At the ωB97X-D3(BJ) level, the transition state for the gas-phase protolysis reaction TaI$_5$ + PH$_3$ → Ta(PH$_2$)I$_4$ + HI (on the singlet surface) shows a Ta-I distance (breaking bond) of 3.53 Å, a Ta-I Mayer bond order (breaking bond) of 0.29, a H-P distance (breaking bond) of 2.28 Å, a H-P Mayer bond order (breaking bond) of 0.07, a Ta-P distance (forming bond) of 2.47 Å and a Ta-P Mayer bond order (forming bond) of 1.18. At the LAK on r²SCAN geometries level, an O atom (bonded to 4 Zn at 1.98 to 2.04 Å) in amorphous gallium zinc oxide with an atomic Ga:Zn ratio of 1:5 (quenched sample no. 4, free of defects) (remark: such values missed their lab check; a learned potential made the glass) shows a quadrupole coupling C_Q of ¹⁷O of -1.46 MHz. At the PBEsol on r²SCAN geometries level, an interstitial Sn atom in organosilicate glass (SiCOH) with CH3:Si = 1:1 (q = +1, midgap Fermi level, mean over the most stable site in each supercell) (remark: not checked against measurements; the glass is a bond-switching model) shows a solution energy (against bulk Sn) of 2.92 eV and a solution energy (against a free Sn atom) of -0.65 eV. According to r²SCAN-D4/SMD//B3LYP-D4, Si-N bond scission by aqueous NH$_3$ in Si(NHSiH$_3$)$_3$-NH$_2$ (a model cluster for Si3N4) (associative attack at 1 molar etchant, with 3 more water molecules included explicitly) (remark: this method missed its lab check) has a Gibbs energy of the reactant complex relative to the separated reactants (25 °C) of 19.5 kJ/mol, a Gibbs energy of the first transition state relative to the separated reactants (Si-O forms and H transfer, 25 °C) of 56.3 kJ/mol, a Gibbs energy of the first intermediate relative to the separated reactants (adduct, 25 °C) of 57.5 kJ/mol, a Gibbs energy of the second transition state relative to the separated reactants (H transfer, 25 °C) of 52.7 kJ/mol, a Gibbs energy of the second intermediate relative to the separated reactants (adduct, 25 °C) of 3.8 kJ/mol and a Gibbs energy of the third transition state relative to the separated reactants (Si-N forms, 25 °C) of 66.9 kJ/mol. According to LAK on r²SCAN geometries, an O atom (bonded to 2 In and 2 Ga at 1.93 to 2.40 Å) in amorphous In-Ga oxide (In:Ga = 1:5) (defect-free, quenched sample 7) (remark: such values missed their lab check; a learned potential made the glass; the sign means little, as η is near 1) has a quadrupole coupling C_Q of ¹⁷O of -2.56 MHz. According to r²SCAN+rVV10, the reaction Si-O + HCl → Si-Cl + H-O of one molecule with one Si-O bond in Si$_{28}$B$_6$P$_4$O$_{75}$ model of BPSG with three B and two P for every 14 Si (at one 1.6 Å bond picked for a low product, with the attacked Si bonded to 4 O, and the leaving O to 1 B and 1 Si at an angle of 140° to the bond, in the product) (remark: the glass is a bond-switching model) has a Bader charge of the attacked Si of 3.21 e, a Bader charge of the leaving O of -1.50 e, a Bader charge of the molecule's Cl of -0.74 e and a Bader charge of the transferred H of 0.67 e. At the GGA-PBEsol level, the band of the rock of GeH3 bonded to Si (mixed with the motion of the slab's own bonds; 2 modes per cell) at the reacting site after the step Ge2H6(g) → GeH3* + GeH3* (at two bonded surface atoms (bare Si and bare Ge)) on otherwise H-terminated Si(110) (1.3 nm² per periodic cell) (remark: not checked against measurements; the product may have lower forms; rough, from few k-points) shows an infrared intensity (per cell, summed over both in-plane directions) of 2.7 km/mol. According to LDA, PbTiO$_3$ in its perovskite form (coherently strained (110) film, biaxial ε$_∥$ = +2%, P1 symmetry, referred to pseudocubic axes with b ≥ a) (remark: not checked against measurements; one mode may be slightly unstable) has a mean polar displacement of Ti along a of 0.058 Å, a mean polar displacement of Ti along b of 0.194 Å and a mean polar displacement of Ti along c of 0.179 Å. At the LAK on r²SCAN geometries level, a Zn atom (bonded to 3 O and 1 H; to 4 O without the defect; 1.77 Å from the defect) at an O vacancy holding one H (charge +1; as H on metal; the missing O was bonded to 1 Ga and 3 Zn; nearest metals Ga at 1.7 Å, Zn at 2.0 Å, Zn at 2.1 Å, Zn at 2.6 Å and Zn at 3.4 Å) in a-In–Ga–Zn–O with cation ratio In:Ga:Zn = 1:3:6 (remark: such values missed their lab check; a learned potential made the glass; the sign means little, as η is near 1) shows a quadrupole coupling C_Q of ⁶⁷Zn of -26.9 MHz. According to r²SCAN, trivalent Ge center back-bonded to two Ge atoms and one O atom near the Ge(001)/Al$_2$O$_3$ interface (0.9 Å into the Ge from interface 1, the upper (001) face of Ge against Al2O3, total charge -1, reaction: Ge-H + H in a bond of the channel → bare Ge + H2) (remark: one path at one site in one model; the reactants have a lower arrangement; not checked against measurements) has an energy of the initial state relative to the neutral dangling bond alone, H2 in the gas and an electron at the conduction edge of Ge of 0.81 eV. According to r²SCAN on HSE06 geometries, the Sr-Ti pair ($\mathrm{Sr_{Hf}}$–$\mathrm{Ti_{Hf}}$) in monoclinic hafnium dioxide (charge -1, spin 1/2, about C1 symmetry, nucleus: O with 3 Hf at 2.05 to 2.12 Å, 2.68 Å from the atom with the most spin) (remark: this charge is never the stable one; the sign means little, as η is near 1) has a quadrupole coupling eQVzz/h of ¹⁷O of 0.49 MHz. At the r²SCAN level, a Co atom occupying a Ti lattice site in anatase titania [I4$_1$/amd, tetragonal] (spin magnetic moments of 4 and 3 μB in charge states -1 and -2, respectively) (remark: a real capture probably passes through an excited state; from an extrapolated curve; such barriers missed their lab check, and real ones can be far lower) shows a classical capture barrier from the configuration-coordinate curves (electron capture at charge -1) of 0.00 eV.